Simulation summary

Ta4N5 [I4/m], Sn migration by the interstitial mechanism
functional: DFT (r2SCAN)
q_Bader(Sn) at the transition state: 2.11 e
magnetic moment of Sn at the transition state: 0 μB
relaxation volume at the saddle point: 18.7 Å3
shortest Sn-N interatomic distance at the saddle point: 2.11 Å